Calculated properties

harmonic transition-state theory on optB88-vdW//rev-vdW-DF2 run on surface reaction cyclo[CCCCHCH](a) → CCHCHCC(a) on the Ru(10-15) facet (remark: the same calculation in rev-vdW-DF2 missed its lab check on barriers) finished: log10(kf/s⁻¹) at 200 °C = 11.6, log10(kf/s⁻¹) at 300 °C = 11.9, log10(kf/s⁻¹) at 400 °C = 12.1, log10 kr (s⁻¹) for the reverse reaction at 300 °C = 1.7